Simulation summary

formula	symmetry	case	theory	remark	E_int of the pair (< 0 for attraction) [eV]
Al11As4MgN8	P3m1, no. 156	distant dopant pair	DFT-HSE06	doubtful: it includes the strain energy of another functional's geometry	-0.062
Co7FeTi8	I4/mmm, no. 139	dopants close together	SevenNet-0 (machine-learned potential)	-	-0.019
C7Nb2PSi2Ta4	P3m1, no. 156	distant dopant pair	HISS	doubtful: it includes the strain energy of another functional's geometry	-1.315
B15Mg4Ni	Cm, no. 8	dopants close together	DFT (LDA)	doubtful: it includes the strain energy of another functional's geometry	-0.787